hexagonal LaCu2Ag3 (P6/mmm, #191)
functional: OFR2
D(E) averaged from about 0.2 eV below to about 0.2 eV above E_F: 0.671 states/eV per atom

hexagonal YAgAs (P63/mmc, #194)
functional: HSE06
calculated E_g: 0.0 eV

rhombohedral HgZn3Se2Te2 (R3m, #160), uniaxial ε_[1-100] = +2%, ε_⊥ = 0
functional: Stillinger-Weber (force field)
lowest optical phonon frequency at Γ (imaginary shown as negative): 37.27 cm⁻¹

orthorhombic ordered W0.25Mo0.75Te2 (Imm2, #44)
functional: SOGGA
calculated E_g^dir: 0.953 eV

SnSi5 (I-4m2)
functional: rMGGAC
hole effective mass (harmonic mean over directions): 0.247 m_0

WC-type zirconium monotelluride, [11-20] axis strained uniaxially by -0.75%
functional: WC
remark: without LO-TO splitting
highest-frequency Γ mode without LO–TO splitting: 203 cm⁻¹

In2Al2SbAs3 (P-4m2), -0.75% uniaxial strain along [001]
functional: HSE06
cell parameter a: 4.253 Å
lattice constant c: 11.90 Å
calculated density: 4.859 g/cm3
avg. NN distance r_NN: 2.566 Å
shortest As–neighbor distance in the first coordination shell: 2.497 Å
longest center-to-vertex distance in the As coordination polyhedron: 2.636 Å

Mg3ZnO4 (P-6m2), at 3 GPa
functional: rigid-ion Morse (force field)
V/N: 11 Å3/atom

TiMoCN (R-3m)
functional: PBEsol
remark: without LO-TO splitting
highest-frequency Γ mode without LO–TO splitting: 683 cm⁻¹

cristobalite-type boron arsenate
functional: PET-MAD-S 1.6 (machine-learned potential)
remark: without LO-TO splitting
highest-frequency Γ mode without LO–TO splitting: 966 cm⁻¹

tetragonal ScCuTe2 (P-421m, #113)
functional: PBEsol
ΔE_f: -0.7 eV atom⁻¹

Cd2HgS2Se (Imm2)
functional: Stillinger-Weber (force field)
lowest optical phonon frequency at Γ (imaginary shown as negative): 77.46 cm⁻¹